First-principles data

* Mn2GeBr6 (space group C2/m, monoclinic): rVV10 magnetic moment per atom 1.11 Bohr magnetons per atom
* MnAu9Co2 (space group P4/mmm, tetragonal): OFR2 magnetic moment per atom 0.67 Bohr magnetons per atom
* Mn3Co4Ga (space group I4/mmm, tetragonal): r2SCAN magnetic moment per atom 1.55 Bohr magnetons per atom
* stannite-type CuMn2InSe4 (space group I-42m): TASK magnetic moment per atom 0.00 Bohr magnetons per atom
* infinite-layer nickelate GdNiO2, at 8 GPa: HSE06 magnetic moment per atom 1.99 Bohr magnetons per atom
* Li3VSe4 (space group Imm2, orthorhombic): BEEF-vdW magnetic moment per atom 0.06 Bohr magnetons per atom
* FeRhPdMn (space group I-4m2, tetragonal), at 9 GPa: PBEsol magnetic moment per atom 0.01 Bohr magnetons per atom
* LaY2Co4Ga2 (space group C2/m, monoclinic), +1.5% uniaxial strain parallel to [001]: r2SCAN magnetic moment per atom 0.57 Bohr magnetons per atom